DFT results

MACE-MPA-0+D3(BJ) (machine-learned potential) predicts that SrCa2S3 [P-3m1] has a softest optical mode frequency at q = 0 (negative if unstable) of 103.6 cm^-1.
B3LYP predicts that Cs2NaGaF6 [Fm-3m] has a softest optical mode frequency at q = 0 (negative if unstable) of 78.66 cm^-1.
r2SCAN gives LuTi2InC [P4/mmm] a softest optical mode frequency at q = 0 (negative if unstable) of 101.5 cm^-1.
HSE06 gives ordered Ta2Mo0.5W2.5 [P4/mmm] a softest optical mode frequency at q = 0 (negative if unstable) of 46.01 cm^-1.
HSE06 gives ordered TaGe0.25Sn0.75 [Cm] a softest optical mode frequency at q = 0 (negative if unstable) of 55.96 cm^-1.
PBEsol predicts that MgPb3Sn2Se6 [P3m1] (sheared by +3.6% between the [11-20] and [1-100] axes) has a softest optical mode frequency at q = 0 (negative if unstable) of 28.83 cm^-1.
PBEsol predicts that Ag2TlPO4 [I-42m] (with the lattice vectors of Na2TlPO4) has a softest optical mode frequency at q = 0 (negative if unstable) of -25.46 cm^-1.
SevenNet-l3i5 (machine-learned potential) gives AgNiGaAl [P4mm] a softest optical mode frequency at q = 0 (negative if unstable) of 46.22 cm^-1.
r2SCAN gives Pb2CdS2Se [P-3m1] a softest optical mode frequency at q = 0 (negative if unstable) of 46.85 cm^-1.
PET-OMAD-S (machine-learned potential) predicts that LaAuAl5 [P4/mmm] has a softest optical mode frequency at q = 0 (negative if unstable) of 88.87 cm^-1.
PET-OMAD-S (machine-learned potential) predicts that BaScAgSe3 [Cmcm] has a softest optical mode frequency at q = 0 (negative if unstable) of 44.65 cm^-1.
r2SCAN gives Ga2AlBAs4 [P3m1] a softest optical mode frequency at q = 0 (negative if unstable) of 55.58 cm^-1.
PBEsol predicts that ReNiB2 [Amm2] has a softest optical mode frequency at q = 0 (negative if unstable) of 134.1 cm^-1.
r2SCAN predicts that YSc3Al4Sn4 [Cm] has a softest optical mode frequency at q = 0 (negative if unstable) of 73.32 cm^-1.
PBEsol predicts that Ga3AlPN3 [Pm] has a softest optical mode frequency at q = 0 (negative if unstable) of 90.82 cm^-1.
MACE-MPA-0 (machine-learned potential) predicts that Ni2PtMn [P4/mmm] (with the lattice vectors of Ni2PtPd) has a softest optical mode frequency at q = 0 (negative if unstable) of 131.4 cm^-1.
SevenNet-l3i5+D3(BJ) (machine-learned potential) gives AgHgPO4 [Pc] (remark: doubtful: it relaxed to a cell whose proportions differ from the given one's by over 8%) a softest optical mode frequency at q = 0 (negative if unstable) of 25.51 cm^-1.
HSE06 predicts that Ir2RhAl3 [Cmmm] ((001)-plane biaxial strain: +1%) has a softest optical mode frequency at q = 0 (negative if unstable) of 112.5 cm^-1.
PET-OMat-S (machine-learned potential) gives MgTiZn6 [P4/mmm] a softest optical mode frequency at q = 0 (negative if unstable) of 87.96 cm^-1.
PBEsol gives PtTe2 [P-3m1] ((0001)-plane biaxial strain: -1.6%) (remark: doubtful: it relaxed to a cell whose proportions differ from the given one's by over 8%) a softest optical mode frequency at q = 0 (negative if unstable) of 108.4 cm^-1.
PBEsol gives LiSrP [P-6m2] a softest optical mode frequency at q = 0 (negative if unstable) of 127.5 cm^-1, a lattice thermal conductivity (κ_xx + κ_yy + κ_zz)/3 at 300 K of 3.861 W/m·K, a κ_L perpendicular to c at 300 K of 3.710 W/m·K, a c-axis phonon thermal conductivity κ_ph at T = 300 K of 4.163 W/m·K and an average κ_L at 300 K (isotopically pure) of 3.881 W/m·K.
PBEsol predicts that MgNi5 [Cmmm] has a softest optical mode frequency at q = 0 (negative if unstable) of 165.2 cm^-1.
r2SCAN+rVV10 gives SnTe [Pnma] (under 3 GPa) a softest optical mode frequency at q = 0 (negative if unstable) of 24.41 cm^-1.
HSE06 predicts that Ba4GeP [P4/mmm] (+1.8% shear strain between [110] and [001]) has a softest optical mode frequency at q = 0 (negative if unstable) of 31.82 cm^-1.
Stillinger-Weber (force field) gives ordered Zn0.5Hg0.5Se [Cm] ([001] axis strained by +2%, remaining dimensions unchanged) a softest optical mode frequency at q = 0 (negative if unstable) of 51.74 cm^-1.
PET-OMAD-S+D3(BJ) (machine-learned potential) predicts that β-InSe [P6_3/mmc] (ε_[11-20] = +1%, uniaxial) has a softest optical mode frequency at q = 0 (negative if unstable) of 20.34 cm^-1.
PBEsol gives Si2CGe [P-4m2] (ε_[100] = -0.5%, uniaxial) a softest optical mode frequency at q = 0 (negative if unstable) of 72.84 cm^-1.
PBEsol predicts that SrMgAu2Sn2 [P-3m1] has a softest optical mode frequency at q = 0 (negative if unstable) of 38.24 cm^-1.
PBEsol predicts that LiIrSe2 [R-3m] (-1.5% biaxial strain in the (11-20) plane) has a softest optical mode frequency at q = 0 (negative if unstable) of 110.5 cm^-1.
r2SCAN predicts that Zr2Co2Ag [Immm] has a softest optical mode frequency at q = 0 (negative if unstable) of 109.1 cm^-1.
r2SCAN gives chalcopyrite ZnSnP2 [I-42d] (+1.6% uniaxial strain along [001]) a softest optical mode frequency at q = 0 (negative if unstable) of 86.57 cm^-1.
HSE06 predicts that CrCdInF6 [P312] has a softest optical mode frequency at q = 0 (negative if unstable) of 49.29 cm^-1.